* Th₂SeS₅ (space group Pm): HSEsol computed Eg 2.6 eV